1 ML H(fcc)/Ru(0001), Cl atom (bonded to Ru of the surface) of reacted Cl2 (split into 2 × Cl (on Ru)), surface coverage 0.99 nm⁻² / r2SCAN ΔSCF on r2SCAN+rVV10 geometries (remark: other products may be lower) / core-level Cl 2p3/2 binding energy (from the Fermi level, calibrated to one measured line) 196.43 eV
a-Al2O3 functionalized with OH at 7.2 groups/nm², Cl atom (bonded to Si; accepting 2 H bonds from O) of intact adsorbed SiH3Cl, surface coverage 0.90 nm⁻² / r2SCAN ΔSCF on r2SCAN+rVV10 geometries (remark: its lab check passed, but had no case like this; one small patch, and a learned potential made the glass; the surface is metastable, as it has a lower form; a bond of the surface opens) / core-level Cl 2p3/2 binding energy (from the vacuum level of the adsorbate-free surface, calibrated to one measured line) 203.42 eV
bare RuAl(110), Cl atom (bonded to 2 Ru and Al of the surface) of reacted SiMe3Cl (split into C2H6Si (on Ru), CH3 (on Ru) and Cl (on Al and Ru)), coverage 1.00 per nm² / RPBE ΔSCF on r2SCAN+rVV10 geometries (remark: its lab check passed, but had no case like this; other products may be lower) / core-level Cl 2p3/2 binding energy (from the Fermi level, calibrated to one measured line) 198.89 eV
a-InGaZnO4 functionalized with OH at 6.9 groups/nm², Cl atom (in AlClHO; bonded to Al) of the adsorbed product of the step O-AlMeCl* + H2O → O-AlCl(OH)* + CH4 (earlier: AlMe2Cl monomer binds at O-H and loses Me as CH4), surface coverage 0.86 nm⁻² / r2SCAN ΔSCF on r2SCAN+rVV10 geometries (remark: its lab check passed, but had no case like this; one small patch, and a learned potential made the glass; the surface is metastable, as it has a lower form; the product may have lower forms) / core-level Cl 2p3/2 binding energy (from the vacuum level of the adsorbate-free surface, calibrated to one measured line) 204.16 eV
bare Mo(110), Cl atom (bonded to 3 Mo of the surface; one of 2 alike) of reacted TiCl4 (split into Cl2Ti (on Mo) and 2 × Cl (on Mo)), coverage 0.89 per nm² / r2SCAN ΔSCF on r2SCAN+rVV10 geometries (remark: its lab check passed, but had no case like this; other products may be lower) / core-level Cl 2p3/2 binding energy (from the Fermi level, calibrated to one measured line) 199.48 eV
a-SiO2 functionalized with OH at 4.1 groups/nm², Cl atom (bonded to In; one of 2 alike) of intact adsorbed InCl3, surface coverage 0.69 nm⁻² / HSE06 ΔSCF on r2SCAN+rVV10 geometries (remark: its lab check passed, but had no case like this; one small patch, and a learned potential made the glass; the surface is metastable, as it has a lower form) / core-level Cl 2p3/2 binding energy (from the vacuum level of the adsorbate-free surface, calibrated to one measured line) 204.67 eV
Si(100)(2×1) with 0.5 ML OH and 0.5 ML H paired on each dimer, with OH confined to one side of the row, Cl atom (bonded to B; one of 3 alike) of intact adsorbed BCl3, surface coverage 0.85 nm⁻² / r2SCAN ΔSCF on r2SCAN+rVV10 geometries (remark: its lab check passed, but had no case like this; at best metastable, as a reacted form is lower) / core-level Cl 2p3/2 binding energy (from the vacuum level of the adsorbate-free surface, calibrated to one measured line) 203.53 eV
uncovered (111) face of CoSi2 with a terminal silicon–cobalt–silicon trilayer, Cl atom (bonded to Si and Co of the surface) of reacted ZrCl4 (split into Cl3Zr (on Co and Si) and Cl (on Co and Si)), surface coverage 0.91 nm⁻² / RPBE ΔSCF on r2SCAN+rVV10 geometries (remark: its lab check passed, but had no case like this; other products may be lower) / core-level Cl 2p3/2 binding energy (from the Fermi level, calibrated to one measured line) 198.86 eV
bare m-ZrO2(-111) surface, Cl atom (in Cl2Hf; bonded to Hf, and to Zr of the surface) of the adsorbed product of the step HfCl3* → HfCl2* + Cl* (earlier: HfCl4 dissociates at its bond to Cl), surface coverage 0.75 nm⁻² / r2SCAN ΔSCF on r2SCAN+rVV10 geometries (remark: its lab check passed, but had no case like this; the product may have lower forms) / core-level Cl 2p3/2 binding energy (from the vacuum level of the adsorbate-free surface, calibrated to one measured line) 203.99 eV
bare m-HfO2(-111) surface, Cl atom (in Cl3Si; bonded to Si) of reacted SiCl4 (split into Cl3Si (on Hf and O) and Cl (on Hf)), surface coverage 0.76 nm⁻² / r2SCAN ΔSCF on r2SCAN+rVV10 geometries (remark: its lab check passed, but had no case like this; other products may be lower) / core-level Cl 2p3/2 binding energy (from the vacuum level of the adsorbate-free surface, calibrated to one measured line) 205.85 eV
clean Co(0001) surface, Cl atom (in ClSi; bonded to Si) of reacted Si2Cl6 (split into Cl3Si2 (on Co) and 3 × Cl (on Co)), surface coverage 1.19 nm⁻² / RPBE ΔSCF on r2SCAN+rVV10 geometries (remark: its lab check passed, but had no case like this; other products may be lower) / core-level Cl 2p3/2 binding energy (from the Fermi level, calibrated to one measured line) 199.16 eV
clean NiAl(110) surface, Cl atom (bonded to Al and 2 Ni of the surface) of reacted GeCl4 (split into Cl3Ge (on Al and Ni) and Cl (on Al and Ni)), surface coverage 1.08 nm⁻² / RPBE ΔSCF on r2SCAN+rVV10 geometries (remark: its lab check passed, but had no case like this; other products may be lower) / core-level Cl 2p3/2 binding energy (from the Fermi level, calibrated to one measured line) 198.90 eV